Relaxed structures from a DFT study of Sr on La's site in LaAlO3 (R-3c)

They can include metastable forms and reference structures, such as a clean host or a free molecule. Learned potentials proposed many of the starting structures, and made any amorphous part.

A periodic cell (Al32La31O96Sr, charge +1, net moment 2 μB), relaxed in HSE06:
160
Lattice="0 0 -13.0697 0 -12.3752 4.3566 -10.7172 6.1876 4.3566" pbc="T T T"
O -1.249 -2.187 -9.852
O -2.79 0.018 -9.862
O -1.242 -7.085 -9.774
La -2.684 -4.642 -9.793
O -0.156 -4.626 -9.827
O -3.92 -2.452 -9.778
La -0.002 0 -9.794
O -6.593 2.194 -9.766
Al -2.68 -7.732 -8.712
Al -5.36 -3.092 -8.712
Al -0.001 -3.098 -8.721
Al -8.034 1.549 -8.71
O -1.437 -3.729 -7.657
O -4.116 0.901 -7.674
O -1.444 -8.68 -7.624
La -5.35 -6.188 -7.627
O -2.519 -6.204 -7.594
O -4.114 -4.036 -7.629
O -5.196 -1.564 -7.605
La -8.035 -1.545 -7.619
La -2.684 -1.54 -7.631
O -6.797 0.612 -7.613
O -1.439 0.615 -7.628
La -10.705 3.083 -7.602
O -7.874 3.085 -7.603
La -5.351 3.085 -7.621
O -9.462 5.256 -7.628
Al -5.355 -9.281 -6.535
Al -0.004 -9.276 -6.533
Al -8.036 -4.636 -6.53
Al -2.679 -4.636 -6.542
Al -10.713 0.001 -6.532
Al -5.359 0 -6.541
Al -8.04 4.64 -6.531
O -3.913 -9.894 -5.46
O -5.508 -7.712 -5.467
La -2.674 -7.739 -5.451
O -0.168 -7.715 -5.469
O -8.217 -3.085 -5.462
La -5.347 -3.071 -5.463
O -2.839 -3.068 -5.487
La -0.019 -3.077 -5.465
O -3.921 -0.605 -5.469
O -5.516 1.566 -5.465
O -1.232 -10.181 -5.416
La -7.992 -7.744 -5.428
O -9.281 -5.57 -5.43
O -3.918 -5.532 -5.406
O -6.591 -5.23 -5.399
O -1.242 -5.238 -5.448
O -6.599 -0.914 -5.423
O -1.245 -0.899 -5.435
O -9.279 -0.609 -5.45
La -8.032 1.547 -5.439
O -9.287 3.73 -5.428
Al -2.669 -10.823 -4.369
Al -8.042 -1.546 -4.357
Al -2.685 -1.54 -4.356
Al -5.34 -6.196 -4.345
Al -10.699 -6.139 -4.345
La -0.004 -9.281 -3.272
O -4.109 -7.128 -3.271
O -6.777 -6.821 -3.272
O -1.432 -6.814 -3.295
La -8.044 -4.645 -3.253
La -2.641 -4.633 -3.317
O -6.811 -2.492 -3.265
O -1.42 -2.498 -3.301
O -9.483 -2.178 -3.29
O -4.146 -2.185 -3.329
La -10.716 0 -3.267
O -7.869 -0.011 -3.254
La -5.345 0.012 -3.269
O -2.526 0.019 -3.287
O -9.473 2.168 -3.258
O -4.113 2.177 -3.276
O -6.8 2.467 -3.263
O -10.567 4.633 -3.264
La -8.046 4.639 -3.258
O -2.518 -9.292 -3.246
O -10.553 -4.655 -3.237
O -5.151 -4.652 -3.177
Al -0.008 -12.367 -2.186
Al -2.682 -7.722 -2.188
Al -5.395 -3.056 -2.203
Al -0.016 -3.139 -2.197
Al -8.046 1.541 -2.17
La -2.691 -10.819 -1.095
O -0.171 -10.802 -1.113
O -3.93 -8.617 -1.066
O -6.616 -8.355 -1.078
O -1.253 -8.318 -1.087
O -8.201 -6.175 -1.104
La -5.386 -6.219 -1.064
O -2.851 -6.13 -1.13
O -6.599 -3.998 -1.061
O -1.225 -3.988 -1.053
O -3.943 -3.768 -1.123
O -9.279 -3.7 -1.089
O -5.495 -1.553 -1.099
La -8.044 -1.541 -1.084
Sr -2.712 -1.489 -1.139
O -0.102 -1.519 -1.134
O -9.283 0.624 -1.075
O -3.955 0.708 -1.066
O -6.616 0.92 -1.087
O -8.24 3.106 -1.054
La -5.35 3.081 -1.088
Al -5.362 -9.277 0.007
Al -0.003 -9.265 -0.002
Al -2.649 -4.665 0.02
Al -8.04 -4.638 0.005
Al -10.71 -0.001 -0.007
Al -5.347 -0.001 -0.001
La -0.044 -12.32 1.047
O -1.391 -0.697 1.005
O -1.434 -9.91 1.061
O -5.2 -7.747 1.115
La -2.69 -7.746 1.099
O -6.8 -5.581 1.094
O -1.431 -5.574 1.096
O -9.479 -5.281 1.069
O -4.121 -5.287 1.06
O -7.88 -3.113 1.12
La -5.377 -3.087 1.119
O -2.593 -3.123 1.069
O -9.474 -0.936 1.091
O -4.133 -0.904 1.126
O -6.798 -0.649 1.058
O -10.537 1.536 1.097
La -8.015 1.531 1.09
O -5.22 1.538 1.115
La -2.695 1.538 1.062
O -6.809 3.71 1.11
O -9.502 4.068 1.154
Al -2.692 -1.554 2.143
Al -2.685 -10.824 2.176
Al -5.362 -6.188 2.182
Al -8.039 -1.547 2.179
O -2.836 -9.246 3.231
O -5.53 -4.622 3.245
O -8.191 0.018 3.246
O -1.231 -11.419 3.26
La -0.005 -9.257 3.263
O -6.607 -7.102 3.291
O -9.293 -6.797 3.283
O -3.927 -6.787 3.274
La -8.039 -4.63 3.272
O -9.285 -2.444 3.293
O -6.6 -2.16 3.261
La -10.694 -0.006 3.269
La -5.348 0.004 3.259
O -9.28 2.486 3.265
Al -8.027 -7.712 4.373
O -4.121 -8.378 5.414
O -9.473 -4.028 5.441
O -6.792 -3.726 5.433
O -9.473 0.912 5.422
O -7.846 -6.189 5.477
O -10.552 -1.555 5.468

A periodic cell (Al32La31O96Sr, net moment 1 μB), relaxed in HSE06:
160
Lattice="0 0 -13.0697 0 -12.3752 4.3566 -10.7172 6.1876 4.3566" pbc="T T T"
O -1.421 -0.611 -11.966
O -1.251 -2.211 -9.863
O -1.232 -7.116 -9.781
O -0.163 -4.654 -9.793
La -2.679 -4.644 -9.793
O -3.916 -2.486 -9.79
O -2.834 -0.013 -9.782
La -0.01 -0.008 -9.812
O -6.589 2.166 -9.774
Al -2.678 -7.736 -8.711
Al -0.003 -3.103 -8.725
Al -8.038 1.548 -8.712
Al -2.679 1.547 -8.714
O -1.449 -8.662 -7.6
O -2.518 -6.185 -7.623
La 0.001 -6.187 -7.627
O -4.123 -4.023 -7.603
O -1.445 -3.712 -7.647
La -8.039 -1.546 -7.619
O -5.196 -1.545 -7.631
La -2.677 -1.541 -7.626
O -6.81 0.626 -7.591
O -1.447 0.63 -7.599
O -4.13 0.936 -7.645
O -7.88 3.105 -7.635
La -5.363 3.089 -7.626
O -9.472 5.277 -7.594
Al -0.004 -9.282 -6.535
Al -8.036 -4.632 -6.524
Al -2.677 -4.639 -6.538
Al -10.714 0.002 -6.533
Al -5.358 0.003 -6.535
Al -8.044 4.639 -6.533
O -3.913 -9.905 -5.47
O -1.234 -5.259 -5.465
La -5.34 -3.072 -5.457
O -2.836 -3.094 -5.451
O -9.266 -0.616 -5.469
O -3.908 -0.625 -5.485
O -1.235 -10.214 -5.428
O -5.524 -7.729 -5.446
La -2.676 -7.743 -5.449
O -0.167 -7.739 -5.44
O -9.262 -5.556 -5.418
O -3.909 -5.562 -5.412
O -6.574 -5.23 -5.418
O -8.208 -3.086 -5.446
O -6.587 -0.932 -5.427
O -1.232 -0.928 -5.44
La -8.036 1.548 -5.446
O -5.517 1.543 -5.437
La -2.678 1.546 -5.442
O -9.282 3.708 -5.436
Al -8.038 -1.545 -4.358
Al -2.678 -1.54 -4.351
Al -5.36 3.09 -4.354
Al -5.345 -6.202 -4.347
O -2.512 -9.275 -3.273
La -0.005 -9.286 -3.267
O -4.123 -7.126 -3.253
O -6.791 -6.796 -3.268
O -1.442 -6.801 -3.285
O -10.552 -4.633 -3.274
La -8.063 -4.649 -3.264
La -2.619 -4.625 -3.305
O -1.416 -2.472 -3.282
O -9.486 -2.158 -3.283
O -4.147 -2.167 -3.318
O -7.868 -0.001 -3.274
La -5.337 0.011 -3.26
O -2.521 0.033 -3.311
La -0.015 -0.007 -3.257
O -4.115 2.189 -3.255
O -6.798 2.47 -3.279
O -10.568 4.648 -3.293
La -8.046 4.634 -3.261
O -5.137 -4.64 -3.193
O -6.813 -2.485 -3.249
O -9.478 2.172 -3.25
Al -0.004 -12.371 -2.181
Al -2.685 -7.73 -2.184
Al -5.389 -3.055 -2.197
Al 0 -3.085 -2.178
Al -8.036 1.539 -2.18
Al -2.681 1.543 -2.176
O -0.167 -10.825 -1.085
O -3.923 -8.651 -1.074
O -6.606 -8.371 -1.105
O -1.245 -8.341 -1.102
O -8.2 -6.195 -1.076
La -5.388 -6.22 -1.069
O -2.864 -6.168 -1.098
O -6.592 -4.022 -1.065
O -1.224 -4.046 -1.073
O -3.934 -3.777 -1.134
O -9.274 -3.716 -1.108
O -5.505 -1.573 -1.07
O -0.091 -1.553 -1.081
La -8.042 -1.545 -1.082
Sr -2.646 -1.492 -1.113
O -9.276 0.611 -1.079
O -3.949 0.68 -1.074
O -6.604 0.9 -1.11
La -10.709 3.104 -1.088
O -8.194 3.085 -1.085
La -5.352 3.074 -1.084
Al -0.001 -9.279 0.004
Al -2.651 -4.675 0.015
Al -8.041 -4.641 0.004
Al -10.712 -0.003 -0.004
Al -5.344 -0.003 0.001
Al -0.005 -0.005 -0.003
Al -8.032 4.638 0.004
O -2.587 -3.099 1.032
O -1.439 -9.889 1.078
La -2.689 -7.752 1.102
O -5.204 -7.734 1.088
O -6.808 -5.571 1.115
O -1.447 -5.568 1.119
O -9.485 -5.256 1.077
O -4.129 -5.264 1.069
O -7.879 -3.095 1.092
La -5.373 -3.084 1.119
La -0.009 -3.075 1.062
O -9.482 -0.927 1.109
O -6.807 -0.627 1.068
O -10.552 1.548 1.079
La -8.034 1.547 1.088
La -2.686 1.53 1.074
O -5.215 1.555 1.091
O -6.804 3.715 1.115
O -9.471 4.021 1.064
O -4.145 -0.892 1.153
Al -5.362 -6.19 2.183
Al -8.039 -1.549 2.18
Al -2.693 -1.538 2.157
Al -5.361 3.095 2.18
O -1.23 -11.446 3.243
O -9.272 -6.814 3.244
O -6.593 -2.177 3.244
O -9.264 2.457 3.233
O -2.835 -9.272 3.265
La -0.001 -9.283 3.268
O -6.594 -7.117 3.293
O -3.915 -6.807 3.251
La -8.043 -4.643 3.275
O -5.528 -4.645 3.274
O -9.277 -2.474 3.286
La -10.697 -0.003 3.263
O -8.193 -0.009 3.275
La -5.355 0.003 3.264
La -8.054 4.637 3.265
Al -5.359 -3.096 4.359
O -4.125 -8.352 5.428
La -5.359 -6.192 5.447
O -6.799 -3.711 5.436
O -10.547 -1.54 5.443
O -9.489 0.94 5.424
O -7.859 -6.184 5.462
O -9.479 -4.024 5.464

A periodic cell (Al32La31O96Sr, charge -1), relaxed in HSE06:
160
Lattice="0 0 -13.0697 0 -12.3752 4.3566 -10.7172 6.1876 4.3566" pbc="T T T"
O -1.407 -0.61 -11.947
O -1.241 -7.115 -9.796
O -0.183 -4.638 -9.804
O -3.925 -2.477 -9.79
O -1.248 -2.162 -9.794
O -2.86 0 -9.793
La -0.004 -0.002 -9.81
O -6.604 2.162 -9.794
Al -2.678 -7.735 -8.712
Al 0.001 -3.094 -8.714
Al -2.679 1.548 -8.714
O -1.437 -8.673 -7.622
O -2.495 -6.193 -7.616
La -0.002 -6.185 -7.623
O -4.115 -4.031 -7.622
O -1.431 -3.712 -7.626
La -8.035 -1.547 -7.624
O -5.18 -1.548 -7.622
La -2.68 -1.547 -7.623
O -6.797 0.614 -7.616
O -1.431 0.617 -7.622
O -4.115 0.936 -7.626
O -7.855 3.095 -7.623
O -9.462 5.263 -7.614
Al -0.004 -9.282 -6.536
Al -2.679 -4.641 -6.533
Al -10.716 0.004 -6.536
Al -5.359 0.001 -6.533
Al 0.001 0 -6.533
O -6.604 -5.254 -5.452
O -2.86 -3.092 -5.456
O -1.248 -0.931 -5.452
O -3.926 -0.616 -5.456
O -1.246 -10.215 -5.444
O -3.925 -9.894 -5.447
O -5.54 -7.734 -5.446
La -2.681 -7.734 -5.445
O -0.19 -7.734 -5.446
O -9.279 -5.56 -5.437
O -3.925 -5.573 -5.442
O -1.247 -5.253 -5.446
O -8.219 -3.087 -5.449
La -5.354 -3.091 -5.438
La -0.004 -3.091 -5.437
O -6.603 -0.932 -5.441
O -9.28 -0.607 -5.447
La -8.036 1.549 -5.445
O -5.542 1.548 -5.446
La -2.679 1.542 -5.437
O -9.283 3.709 -5.443
Al -5.36 -6.187 -4.358
Al -0.004 -6.187 -4.355
Al -8.035 -1.544 -4.355
Al -2.679 -1.547 -4.347
La -5.36 -9.279 -3.267
O -2.495 -9.278 -3.272
La -0.002 -9.284 -3.267
O -4.114 -7.12 -3.264
O -6.792 -6.803 -3.27
O -1.437 -6.798 -3.269
O -10.531 -4.636 -3.268
La -8.038 -4.641 -3.267
O -5.188 -4.644 -3.274
La -2.683 -4.617 -3.25
O -6.798 -2.481 -3.263
O -1.407 -2.484 -3.301
O -9.475 -2.156 -3.27
O -4.129 -2.182 -3.305
O -7.85 0 -3.265
La -5.337 -0.009 -3.25
O -2.506 0.024 -3.302
La -0.019 -0.014 -3.25
O -9.468 2.157 -3.271
O -4.109 2.173 -3.273
O -6.791 2.48 -3.269
O -10.53 4.64 -3.266
Al -8.037 -7.733 -2.176
Al -2.678 -7.733 -2.179
Al -5.349 -3.093 -2.174
Al -0.006 -3.085 -2.175
Al -8.038 1.545 -2.179
Al -2.683 1.538 -2.175
O -0.183 -10.829 -1.089
O -3.925 -8.667 -1.091
O -1.241 -8.352 -1.094
O -6.605 -8.349 -1.09
O -8.22 -6.187 -1.084
La -5.349 -6.171 -1.089
O -2.853 -6.197 -1.084
La -0.002 -6.184 -1.089
O -6.618 -4.024 -1.092
O -1.24 -4.036 -1.086
O -3.96 -3.767 -1.09
O -9.29 -3.706 -1.087
La -8.034 -1.547 -1.089
O -5.553 -1.546 -1.089
Sr -2.679 -1.547 -1.089
O -0.113 -1.546 -1.089
O -9.289 0.613 -1.089
O -3.96 0.675 -1.086
O -6.618 0.931 -1.084
O -8.22 3.095 -1.095
La -5.349 3.077 -1.089
Al -5.358 -9.28 -0.001
Al -8.038 -4.639 0.001
Al -2.683 -4.631 -0.003
Al -5.349 -0.001 -0.002
Al -0.006 -0.008 -0.003
Al -8.037 4.639 -0.001
O -1.431 -9.891 1.09
La -8.035 -7.735 1.09
O -5.177 -7.735 1.091
La -2.68 -7.734 1.09
O -6.79 -5.575 1.09
O -1.431 -5.579 1.089
O -9.468 -5.252 1.093
O -4.109 -5.268 1.095
O -7.849 -3.095 1.09
La -5.337 -3.085 1.073
O -2.506 -3.119 1.126
La -0.019 -3.079 1.073
O -9.474 -0.939 1.091
O -4.129 -0.913 1.127
O -6.798 -0.614 1.085
O -10.531 1.542 1.093
La -8.038 1.548 1.09
O -5.189 1.549 1.099
La -2.683 1.524 1.073
O -6.792 3.708 1.091
O -9.462 4.017 1.079
Al -5.358 -6.189 2.18
Al -8.035 -1.55 2.177
Al -2.679 -1.547 2.17
Al -5.36 3.094 2.18
O -1.24 -11.432 3.266
O -2.853 -9.27 3.261
La -0.002 -9.285 3.268
O -6.605 -7.119 3.271
O -9.283 -6.801 3.266
O -3.925 -6.801 3.272
La -8.036 -4.643 3.268
O -5.541 -4.64 3.267
La -2.679 -4.635 3.26
O -9.28 -2.485 3.271
O -6.603 -2.16 3.265
O -8.219 -0.005 3.27
La -5.354 -0.002 3.26
O -9.279 2.467 3.26
La -8.057 4.641 3.268
Al -10.716 -3.098 4.358
Al -5.359 -3.094 4.355
Al -8.039 1.547 4.358
O -4.115 -8.35 5.442
O -7.855 -6.19 5.448
La -5.36 -6.19 5.446
O -9.474 -4.032 5.448
O -6.797 -3.709 5.437
O -10.528 -1.547 5.447
O -9.474 0.938 5.443
Al -8.039 -4.64 6.534

A periodic cell (Al32La31O96Sr, charge +1, net moment 2 μB), relaxed in DD-r2SCAN (22.6% exact exchange):
160
Lattice="0 0 -13.0462 0 -12.3347 4.3487 -10.6821 6.1673 4.3487" pbc="T T T"
O -1.265 -7.034 -9.771
La -2.678 -4.626 -9.777
O -0.124 -4.614 -9.812
O -3.936 -2.414 -9.774
O -1.269 -2.21 -9.82
O -2.757 0.013 -9.836
La -0.003 -0.004 -9.777
O -6.595 2.216 -9.76
Al -0.001 -3.089 -8.706
Al -8.006 1.542 -8.698
O -1.412 -8.617 -7.622
O -2.541 -6.184 -7.587
O -4.075 -3.99 -7.625
O -1.405 -3.752 -7.636
O -5.209 -1.558 -7.598
La -8.008 -1.542 -7.609
La -2.673 -1.537 -7.622
O -6.748 0.641 -7.61
O -1.406 0.644 -7.625
O -4.075 0.868 -7.647
La -10.666 3.068 -7.581
O -7.881 3.072 -7.593
La -5.332 3.072 -7.612
O -9.408 5.271 -7.625
Al -0.003 -9.246 -6.524
Al -2.67 -4.623 -6.535
Al -10.676 -0.004 -6.523
Al -5.342 -0.004 -6.531
Al -8.016 4.62 -6.523
O -5.46 -7.69 -5.459
O -0.137 -7.696 -5.456
La -5.331 -3.071 -5.456
O -2.797 -3.062 -5.477
La -0.012 -3.069 -5.457
O -3.935 -0.639 -5.45
O -5.467 1.555 -5.454
O -1.255 -10.121 -5.423
O -3.926 -9.897 -5.443
La -7.949 -7.722 -5.424
La -2.668 -7.716 -5.445
O -3.933 -5.484 -5.413
O -6.603 -5.254 -5.391
O -1.264 -5.257 -5.434
O -8.17 -3.091 -5.447
O -6.606 -0.889 -5.429
O -1.267 -0.866 -5.438
O -9.274 -0.644 -5.436
La -8.005 1.536 -5.431
La -2.684 1.547 -5.445
O -9.282 3.747 -5.43
Al -2.66 -10.791 -4.363
Al -8.019 -1.545 -4.352
Al -5.322 -6.17 -4.337
Al -10.674 -6.114 -4.326
Al -2.675 -1.537 -4.349
Al -5.345 3.083 -4.343
La -0.002 -9.251 -3.27
O -4.069 -7.079 -3.282
O -6.73 -6.837 -3.26
O -1.402 -6.822 -3.28
La -8.015 -4.634 -3.252
La -2.634 -4.615 -3.321
O -6.766 -2.453 -3.272
O -1.388 -2.454 -3.301
O -9.426 -2.2 -3.273
O -4.104 -2.218 -3.314
La -10.68 -0.001 -3.264
O -7.874 -0.012 -3.256
La -5.325 0.008 -3.266
O -2.548 0.017 -3.283
O -9.416 2.19 -3.265
O -4.073 2.201 -3.281
O -6.749 2.422 -3.253
O -10.56 4.616 -3.26
La -8.018 4.621 -3.251
O -2.536 -9.263 -3.242
O -10.542 -4.633 -3.24
O -5.162 -4.645 -3.177
Al -0.008 -12.328 -2.186
Al -2.675 -7.694 -2.189
Al -5.384 -3.055 -2.215
Al -0.007 -3.133 -2.208
Al -8.017 1.532 -2.171
Al -2.676 1.544 -2.179
O -0.143 -10.766 -1.113
O -3.943 -8.553 -1.076
O -6.618 -8.365 -1.073
O -1.28 -8.309 -1.074
O -8.141 -6.16 -1.102
La -5.38 -6.214 -1.068
O -2.83 -6.078 -1.144
O -6.598 -3.962 -1.074
O -1.238 -3.927 -1.056
O -3.942 -3.768 -1.105
O -9.272 -3.724 -1.084
O -5.434 -1.57 -1.093
La -8.019 -1.539 -1.085
Sr -2.704 -1.472 -1.132
O -0.089 -1.52 -1.122
O -9.278 0.65 -1.087
O -3.967 0.727 -1.08
O -6.616 0.87 -1.085
O -8.174 3.087 -1.059
La -5.338 3.071 -1.088
Al -0.005 -9.234 -0.004
Al -8.012 -4.625 0.001
Al -2.626 -4.642 0.032
Al -10.675 -0.004 -0.01
Al -5.326 -0.007 -0.003
La -0.04 -12.284 1.035
O -1.363 -0.721 1.016
O -1.405 -9.908 1.065
O -5.217 -7.723 1.107
La -2.683 -7.723 1.097
O -6.752 -5.529 1.083
O -1.397 -5.531 1.078
O -9.421 -5.295 1.073
O -4.08 -5.3 1.062
O -7.885 -3.102 1.11
La -5.363 -3.075 1.124
O -2.607 -3.113 1.073
O -9.416 -0.901 1.078
O -4.09 -0.867 1.114
O -6.748 -0.681 1.064
O -10.532 1.528 1.089
La -7.986 1.525 1.084
O -5.233 1.533 1.106
La -2.686 1.532 1.064
O -6.758 3.729 1.096
O -9.442 4.027 1.155
Al -2.678 -1.55 2.135
Al -5.345 -6.17 2.174
Al -8.013 -1.544 2.172
Al -5.335 3.081 2.17
O -2.798 -9.221 3.225
O -5.48 -4.612 3.242
O -8.134 0.015 3.238
O -1.255 -11.417 3.262
La -0.01 -9.231 3.253
O -6.613 -7.051 3.271
O -9.288 -6.81 3.277
O -3.94 -6.801 3.27
La -8.014 -4.621 3.263
O -9.283 -2.406 3.272
O -6.606 -2.19 3.26
La -10.657 -0.006 3.259
La -5.329 0 3.253
O -9.271 2.448 3.261
Al -2.672 -7.709 4.347
Al -5.342 -3.084 4.35
Al -8.008 -7.693 4.364
O -4.08 -8.384 5.412
La -5.334 -6.169 5.429
O -9.418 -3.987 5.421
O -6.745 -3.743 5.433
O -9.415 0.874 5.418
O -7.848 -6.167 5.453
O -10.545 -1.552 5.455
Al -8.011 -4.63 6.522
O -9.29 -5.554 7.599

A periodic cell (Al32La31O96Sr, net moment 1 μB), relaxed in DD-r2SCAN (22.6% exact exchange):
160
Lattice="0 0 -13.0462 0 -12.3347 4.3487 -10.6821 6.1673 4.3487" pbc="T T T"
La -2.671 -4.625 -9.777
O -0.119 -4.621 -9.803
O -3.92 -2.43 -9.76
O -1.262 -2.217 -9.83
O -2.782 0.004 -9.788
La -0.01 -0.006 -9.793
O -1.243 -7.045 -9.749
O -6.582 2.207 -9.745
Al -0.002 -3.091 -8.71
Al -2.668 1.542 -8.699
O -1.427 -8.614 -7.594
O -2.552 -6.18 -7.592
O -4.092 -3.988 -7.598
O -1.422 -3.751 -7.649
O -5.222 -1.554 -7.599
La -8.011 -1.543 -7.607
La -2.668 -1.539 -7.616
O -6.77 0.643 -7.586
O -1.424 0.644 -7.595
O -4.099 0.884 -7.647
O -7.897 3.078 -7.601
La -5.343 3.077 -7.617
O -9.422 5.28 -7.59
Al -0.003 -9.251 -6.526
Al -8.009 -4.619 -6.516
Al -2.667 -4.624 -6.529
Al -10.677 0 -6.523
Al -5.339 0.002 -6.525
Al -8.019 4.622 -6.524
O -3.915 -9.891 -5.454
O -5.462 -7.688 -5.46
O -0.12 -7.699 -5.452
O -1.246 -5.263 -5.451
O -8.137 -3.061 -5.46
O -2.782 -3.069 -5.464
O -9.252 -0.632 -5.454
O -3.912 -0.644 -5.469
O -5.453 1.552 -5.45
O -1.245 -10.131 -5.405
La -2.668 -7.716 -5.441
O -9.25 -5.491 -5.397
O -3.912 -5.495 -5.394
O -6.573 -5.236 -5.408
La -5.325 -3.067 -5.45
O -6.58 -0.881 -5.403
O -1.243 -0.876 -5.416
La -8.01 1.543 -5.438
La -2.669 1.54 -5.434
O -9.267 3.745 -5.413
Al -8.012 -1.539 -4.353
Al -5.326 -6.174 -4.338
Al -2.668 -1.536 -4.343
Al -5.342 3.077 -4.346
La -0.004 -9.256 -3.263
O -4.091 -7.089 -3.262
O -6.752 -6.824 -3.278
O -1.422 -6.825 -3.294
La -8.036 -4.637 -3.261
La -2.613 -4.611 -3.309
O -6.777 -2.456 -3.253
O -1.396 -2.444 -3.28
O -9.438 -2.2 -3.295
O -4.114 -2.212 -3.324
La -10.68 -0.001 -3.267
La -5.316 0.006 -3.256
O -2.555 0.019 -3.286
La -0.014 -0.009 -3.253
O -9.429 2.184 -3.253
O -4.085 2.2 -3.255
O -6.758 2.412 -3.29
O -10.571 4.615 -3.262
La -8.02 4.618 -3.255
O -2.544 -9.262 -3.243
O -10.558 -4.633 -3.249
O -5.157 -4.644 -3.167
O -7.887 -0.017 -3.249
Al -0.004 -12.33 -2.178
Al -2.678 -7.701 -2.183
Al -0.001 -3.075 -2.174
Al -5.38 -3.05 -2.207
Al -8.007 1.532 -2.179
Al -2.671 1.537 -2.174
O -0.127 -10.77 -1.109
O -3.927 -8.569 -1.057
O -6.601 -8.365 -1.098
O -1.262 -8.319 -1.089
O -8.128 -6.161 -1.096
La -5.38 -6.212 -1.071
O -2.834 -6.107 -1.13
O -6.58 -3.964 -1.051
O -1.232 -3.986 -1.055
O -3.928 -3.766 -1.119
O -9.257 -3.724 -1.103
O -5.435 -1.567 -1.088
La -8.016 -1.537 -1.082
Sr -2.627 -1.478 -1.107
O -0.053 -1.531 -1.102
O -9.259 0.658 -1.063
O -3.947 0.717 -1.06
O -6.594 0.87 -1.107
La -10.673 3.095 -1.089
O -8.121 3.088 -1.106
La -5.336 3.067 -1.083
Al -0.001 -9.246 0.003
Al -2.628 -4.656 0.027
Al -8.013 -4.627 0.003
Al -10.676 -0.002 -0.005
Al -5.323 -0.008 -0.001
Al -0.004 -0.005 -0.005
O -4.099 -5.291 1.048
O -6.766 -0.676 1.049
O -9.424 3.959 1.047
O -1.419 -9.904 1.058
O -5.232 -7.723 1.105
La -2.679 -7.73 1.099
O -6.768 -5.531 1.106
O -1.424 -5.539 1.107
O -9.437 -5.287 1.058
O -7.897 -3.099 1.108
La -5.359 -3.073 1.121
O -2.611 -3.103 1.054
La -0.006 -3.064 1.063
O -9.432 -0.903 1.099
O -4.111 -0.869 1.142
O -1.398 -0.657 1.086
O -10.558 1.529 1.096
La -8.006 1.541 1.084
O -5.24 1.535 1.105
La -2.675 1.522 1.073
O -6.763 3.723 1.104
Al -5.343 -6.169 2.177
Al -8.013 -1.544 2.173
Al -2.68 -1.536 2.15
Al -5.342 3.085 2.173
O -1.241 -11.428 3.242
O -2.782 -9.229 3.237
O -9.258 -6.809 3.245
O -3.918 -6.805 3.247
O -5.465 -4.615 3.246
O -6.588 -2.191 3.242
O -8.122 0.007 3.245
O -9.249 2.431 3.233
La 0 -9.252 3.26
O -6.589 -7.044 3.299
La -8.017 -4.628 3.268
O -9.263 -2.417 3.291
La -10.659 0.003 3.254
La -5.335 0.005 3.256
La -8.022 4.624 3.258
Al -2.669 -7.711 4.349
Al -5.341 -3.086 4.35
Al -8.01 1.543 4.348
Al -8.006 -7.711 4.352
O -4.095 -8.373 5.401
La -5.342 -6.173 5.437
O -9.431 -3.992 5.443
O -6.76 -3.748 5.409
O -9.44 0.886 5.397
O -7.878 -6.179 5.469
O -10.551 -1.553 5.457
